First-principles data

MoSi2 [Pnma], (001)-oriented surface, thickness t = 4.2 Å
functional: r²SCAN
mean density of states in a window of roughly ±0.2 eV centred on EF: 0.325 states/eV per atom

CuCoS2, (11-20)-oriented film, approximately 12 Å thick, indexed in the ordered unit cell, with Ni on the outermost Co sites
functional: HSEsol
remark: doubtful: this k-mesh is coarse for a metal
work function φ: 5.8 eV

Sr2CuO2Cl2 [I4/mmm], neutral Cl vacancy defect, 35-atom cell, μi = μi(pure element)
functional: HSE
remark: doubtful: it includes the strain energy of another functional's geometry
E_f: 2.7 eV

BeCdSe2 [I-42d], Mg substituting for Be, 1 in 8
functional: r²SCAN
substitution energy E_sub: -0.9 eV

Al3GaBi4S8 [P-1]
functional: r²SCAN
remark: doubtful: it includes the strain energy of another functional's geometry
mixing enthalpy with respect to C2/c AlBiS2 and C2/c GaBiS2: 0.587 meV atom⁻¹

RhSb, (001) film, about 10 Å thick, with Bi for the outermost Sb
functional: HISS
mean density of states in a window of roughly ±0.2 eV centred on EF: 0.256 states/eV per atom

SnGe6S3Te4 [Cm], neutral S vacancy defect (next to 3 Ge), 28-atom cell, μi = μi(pure element)
functional: HSE
remark: doubtful: it includes the strain energy of another functional's geometry
E_f: 1.5 eV

IrRhNi2Al4 [P4/mmm], (110) surface, 10.4 Å film
functional: GGA-PBEsol
calculated energy gap: 0.0 eV

K2Li2ZrTe4 [C2], Y substituting for Zr, 1 in 4
functional: r²SCAN
lattice parameter along the a axis: 6.611 angstrom
lattice parameter b: 14.44 angstrom
lattice parameter c: 6.587 angstrom
avg. dopant–NN distance (4 neighbors): 2.895 angstrom
relative change in volume per atom: 0.059 %

Hf2Fe2Cu [C2/c]
functional: PET-OMat-S (machine-learned potential)
mean atomic volume: 15 A^3/atom

Sn4GeS5Se5 [Cm]
functional: r²SCAN+D3(BJ)
electron effective mass m*: 0.43 m_0

Au2GeSb [R-3m]
functional: r²SCAN
ΔEf: 0.1 eV atom⁻¹

Co3NiS8 [C2/m]
functional: r²SCAN+rVV10
mean interatomic distance between sulfur and its 3 nearest neighbouring atoms: 2.234 angstrom

Pt3Cu [P4/mmm], (110)-oriented surface, thickness t = 9.7 Å
functional: HISS
work function φ: 5.6 eV

Ta7VCr2Mn2 [I4mm]
functional: PET-OMat-S (machine-learned potential)
mean atomic volume: 15 A^3/atom

Ag12Sn2BiSb [I4/mmm]
functional: LDA (VWN)
calculated energy gap: 0.0 eV

CdZn2S3 [Cm], In substituting for Cd (site 2 of 2), 1 in 6
functional: r²SCAN
lattice parameter along the a axis: 14.64 angstrom
lattice parameter b: 3.904 angstrom
lattice parameter c: 9.458 angstrom
avg. dopant–NN distance (4 neighbors): 2.590 angstrom
relative change in volume per atom: 0.844 %

HfZr4Se10 [C2/m], sheet, 2 layers
functional: rVV10
cleaving energy: 0.4 J m⁻²

InGa4Sb5 [Imm2]
functional: SevenNet-l3i5 (machine-learned potential)
ΔEf: -0.1 eV atom⁻¹

CoPdNi2 [I-4m2]
functional: rMS-RPBEl
remark: doubtful: it includes the strain energy of another functional's geometry
ΔEf: 0.0 eV atom⁻¹

MgScZr2 [P4mm], (110)-oriented surface, thickness t = 11.1 Å
functional: r²SCAN+SOC
mean density of states in a window of roughly ±0.2 eV centred on EF: 1.460 states/eV per atom

BaSr2Ag12 [Fmmm]
functional: GAM
mean density of states in a window of roughly ±0.4 eV centred on EF: 0.364 states/eV per atom

Ba2Pd3In [R-3m], neutral Pd vacancy defect, calculated in a cell of 24 atoms
functional: r²SCAN
average outward displacement of the defect's nearest neighbors: 0.017 angstrom
max. displacement of host atoms: 0.363 angstrom

BaSn2O3 [C2], neutral Ba vacancy defect (4-fold site), 36-atom cell, μi = μi(pure element)
functional: mBEEF
remark: doubtful: it includes the strain energy of another functional's geometry
E_f: 6.9 eV

Mg2Zn3S3Te2 [R3m]
functional: r²SCAN
calculated Eg (direct): 1.124 eV

MoCu5 [P4/mmm], Pd on the Cu site (site 2 of 3), on 1 of 45 sublattice sites
functional: HISS
remark: doubtful
mean density of states in a window of roughly ±0.4 eV centred on EF: 0.386 states/eV per atom

Sc4TaP5 [Immm]
functional: r²SCAN
mean density of states in a window of roughly ±0.4 eV centred on EF: 0.269 states/eV per atom

MoRh5Ga4 [P4/mmm], (101)-oriented surface, thickness t = 11.3 Å
functional: N12
remark: doubtful: it includes the strain energy of another functional's geometry
surface energy σ: 2.2 J m⁻²

SnGe8C [R3m]
functional: PET-MAD-S 1.6 (machine-learned potential)
lowest zone-center optical phonon frequency (negative if imaginary): 38.75 cm⁻¹

Mg2Cd3SSe4 [Cm]
functional: MN12-SX
calculated largest gap near EF: 1.996 eV
calculated E_LUMO − E_HOMO: 1.996 eV

Sc2CoIn [P4/mmm], (110)-oriented surface, thickness t = 6.7 Å
functional: r²SCAN
average nearest-neighbor distance ⟨dNN⟩: 2.793 angstrom
extent of the slab's atomic coordinates along the surface normal: 4.790 angstrom
minimum distance between any two atoms: 2.584 angstrom

CoPt2Ni4 [C2/m]
functional: r²SCAN
total magnetic moment per atom: 0.8 μB/atom